DFT results

MoSi₆W₂ (space group C222, no. 21), (001) slab, 6.6-Å-thick slab by PBEsol -> work function 4.36 eV